Computed values

RPBE on r²SCAN geometries run on cubic AlSc [Pm-3m, cubic], vacancy-mediated migration of Au, replacing aluminum, with an aluminum-site vacancy as its partner (remark: not checked against measurements; the whole cell distorts, so it may depend on the cell's size; an upper bound; activation energies built on it missed their lab check) finished: migration barrier (in all three dimensions) = 2.42 eV, top of the highest hop in which the guest moves (above the lowest guest-vacancy pair) = 1.61 eV
r2SCAN run on zircon-type ZrSiO4, Mo hopping between interstitial positions, path: the lowest for long-range travel along one line, charge +2 (remark: not checked against measurements) finished: migration barrier = 1.08 eV, migration volume (positive if pressure raises the barrier) = 2.9 Å³
optB86b-vdW on r²SCAN geometries run on ZrSi2 [Cmcm], Sc migration by the vacancy mechanism, on Zr's site, paired with a vacancy of Zr, axes c < a < b (remark: not checked against measurements; activation energies built on it missed their lab check) finished: migration barrier (along [100]) = 5.07 eV, upper bound on the migration barrier (within the (010) plane) = 5.08 eV, upper bound on the migration barrier (in all three dimensions) = 5.49 eV, top of the highest hop in which the guest moves (above the lowest guest-vacancy pair) = 5.03 eV
HSE06 run on zinc-blende indium phosphide [F-43m, cubic], Ga hopping between interstitial positions, path: the lowest for long-range travel, charge +1 finished: migration barrier = 1.15 eV
RPBE on r²SCAN geometries run on orthorhombic TiSi2 (titanium disilicide) [Cmcm, orthorhombic], vanadium hopping between interstitial positions, lattice constants a < c < b (remark: not checked against measurements) finished: migration barrier (along [100]) = 2.19 eV, migration barrier (within the (010) plane) = 2.32 eV, upper bound on the migration barrier (in all three dimensions) = 3.25 eV, solution energy at the highest saddle (against bulk V) = 4.65 eV
RPBE on r²SCAN geometries run on hexagonal AlCTa2 [P6_3/mmc, hexagonal], Rh hopping between interstitial positions (remark: not checked against measurements) finished: migration barrier (within the (001) plane) = 0.54 eV, upper bound on the migration barrier (in all three dimensions) = 9.09 eV, solution energy at the highest saddle (against bulk Rh) = 0.82 eV
RPBE on r²SCAN geometries run on tetragonal CNTi2 [I4_1/amd, tetragonal], vacancy-mediated migration of Sn, ordered compound, not a random alloy, X_Ti–V_Ti pair (X = migrating atom) (remark: not checked against measurements; activation energies built on it missed their lab check) finished: migration barrier (in all three dimensions) = 4.05 eV, top of the highest hop in which the guest moves (above the lowest guest-vacancy pair) = 2.13 eV
RPBE on r²SCAN geometries run on cubic HfN (hafnium nitride) [Fm-3m, cubic], vacancy-mediated migration of Rh, replacing hafnium, with a hafnium-site vacancy as its partner (remark: not checked against measurements; activation energies built on it missed their lab check) finished: migration barrier (in all three dimensions) = 2.55 eV, top of the highest hop in which the guest moves (above the lowest guest-vacancy pair) = 0.79 eV
r2SCAN run on diffusion of the pair of substitutional S and a vacancy on Ru sites along the coincidence interface of RuAl(110) with Si-terminated 3C-SiC(111), 13:20 surface unit cells, twist angle 16.1°, in-plane strain in SiC of 0.8% and -1.3% (remark: this method missed its lab check; an idealized interface) finished: migration barrier (along [001]) = 3.80 eV, migration barrier (along [1-10]) = 3.80 eV
PBEsol run on diffusion of the pair of substitutional Cl and a vacancy on Al sites in bulk L12 Al3Sc (remark: not checked against measurements) finished: migration barrier = 1.51 eV
RPBE on r²SCAN geometries run on WC [P-6m2], Be migration by the vacancy mechanism, on W's site, paired with a vacancy of W (remark: not checked against measurements; activation energies built on it missed their lab check) finished: migration barrier (within the (001) plane) = 3.33 eV, upper bound on the migration barrier (in all three dimensions) = 3.99 eV, top of the highest hop in which the guest moves (above the lowest guest-vacancy pair) = 0.73 eV
RPBE run on diffusion of the pair of substitutional S and a vacancy on Cu sites along the (211) twin boundary in θ-CuAl2 (remark: not checked against measurements; the defect's lowest form includes an antisite, and might come apart; a path might leave an antisite behind; a lower path may exist) finished: migration barrier (along [01-1]) = 1.17 eV, migration barrier (in the plane, perpendicular to [01-1]) = 1.17 eV, migration barrier in the easiest direction minus the bulk's = 0.11 eV, migration barrier in the easiest direction minus the bulk's, plus the segregation energy = -0.62 eV
RPBE on r²SCAN geometries run on hexagonal NbSi2 (niobium disilicide) [P6_222, hexagonal], vacancy-mediated migration of Ge, replacing silicon, with a silicon-site vacancy as its partner (remark: not checked against measurements; activation energies built on it missed their lab check) finished: migration barrier (within the (001) plane) = 0.81 eV, upper bound on the migration barrier (in all three dimensions) = 0.84 eV, top of the highest hop in which the guest moves (above the lowest guest-vacancy pair) = 0.46 eV
RPBE on r²SCAN geometries run on trigonal Ta2N (ditantalum nitride) [P-31m, trigonal], vacancy-mediated migration of Y, replacing tantalum, with a tantalum-site vacancy as its partner (remark: not checked against measurements; activation energies built on it missed their lab check) finished: migration barrier (within the (001) plane) = 3.47 eV, upper bound on the migration barrier (in all three dimensions) = 4.06 eV, top of the highest hop in which the guest moves (above the lowest guest-vacancy pair) = 2.24 eV
r2SCAN run on cubic CoSi2 (cobalt disilicide) [Fm-3m, cubic], vacancy-mediated migration of Rh, starting from an Rh_Si–V_Si pair, whose minimum-energy arrangement puts Rh on the Co sublattice (remark: not checked against measurements; an upper bound; a lower path may be missing; activation energies built on it missed their lab check) finished: migration barrier (in all three dimensions) = 1.95 eV, top of the highest hop in which the guest moves (above the lowest guest-vacancy pair) = 1.78 eV
r2SCAN run on diffusion of the pair of substitutional Cl and a vacancy on N sites along the (11-21) twin boundary in WC-type TaN (remark: not checked against measurements) finished: migration barrier (along [1-100]) = 4.24 eV, migration barrier (along [11-2-6]) = 5.80 eV
optB86b-vdW on r²SCAN geometries run on cubic AuAl2 (purple plague) [Fm-3m, cubic], vacancy-mediated migration of Ca, replacing aluminum, with an aluminum-site vacancy as its partner (remark: not checked against measurements; activation energies built on it missed their lab check) finished: migration barrier (in all three dimensions) = 1.14 eV, top of the highest hop in which the guest moves (above the lowest guest-vacancy pair) = 1.14 eV
r2SCAN run on bromellite (beryllium oxide), N hopping between interstitial positions, path: the lowest for long-range travel, charge -1 (remark: not checked against measurements) finished: migration barrier = 1.67 eV, migration volume (positive if pressure raises the barrier) = 0.0 Å³, slope of the migration barrier with tensile biaxial strain in the (001) plane = -128 meV/%, slope of the migration barrier with tensile strain under uniaxial stress along [100] (minimum over orientations) = -114 meV/%, slope of the migration barrier with tensile strain under uniaxial stress along [100] (maximum over orientations) = 83 meV/%
PBEsol run on diffusion of the pair of substitutional Sn and a vacancy on Al sites along the Σ5 (310)[001] symmetric tilt grain boundary in CsCl-type IrAl (remark: not checked against measurements) finished: migration barrier (along [001]) = 2.06 eV, migration barrier (along [1-30]) = 4.97 eV, migration barrier in the easiest direction minus the bulk's = -0.40 eV, migration barrier in the easiest direction minus the bulk's, plus the segregation energy = -2.13 eV
optB86b-vdW on r²SCAN geometries run on tetragonal MoSi2 (molybdenum disilicide) [I4/mmm, tetragonal], vacancy-mediated migration of Os, replacing molybdenum, with a molybdenum-site vacancy as its partner (remark: not checked against measurements; an upper bound; activation energies built on it missed their lab check) finished: migration barrier (within the (001) plane) = 5.95 eV, upper bound on the migration barrier (in all three dimensions) = 8.04 eV, top of the highest hop in which the guest moves (above the lowest guest-vacancy pair) = 5.26 eV
PBEsol run on cubic scandium oxide, N hopping between interstitial positions, path: the lowest for long-range travel, charge +3 (remark: not checked against measurements) finished: migration barrier = 0.52 eV
HSE06 run on BN [F-43m], Ag migration by the interstitial mechanism, path: the lowest for long-range travel, charge +1 (remark: not checked against measurements) finished: migration barrier = 1.73 eV, migration volume (positive if pressure raises the barrier) = 2.3 Å³, slope of the migration barrier with tensile biaxial strain in the (001) plane (minimum over orientations) = -120 meV/%, slope of the migration barrier with tensile biaxial strain in the (001) plane (maximum over orientations) = -59 meV/%, slope of the migration barrier with tensile strain under uniaxial stress along [110] (minimum over orientations) = -327 meV/%, slope of the migration barrier with tensile strain under uniaxial stress along [110] (maximum over orientations) = 268 meV/%
optB86b-vdW on r²SCAN geometries run on cubic AlMo3 [Pm-3n, cubic], vacancy-mediated migration of Sn, replacing molybdenum, with a molybdenum-site vacancy as its partner (remark: not checked against measurements; an upper bound; activation energies built on it missed their lab check) finished: migration barrier (along [010]) = 3.94 eV, upper bound on the migration barrier (in all three dimensions) = 4.17 eV, top of the highest hop in which the guest moves (above the lowest guest-vacancy pair) = 2.46 eV
PBEsol run on diffusion of the pair of substitutional Ru and a vacancy on Ni sites in bulk MnP-type NiSi (remark: not checked against measurements) finished: migration barrier = 2.81 eV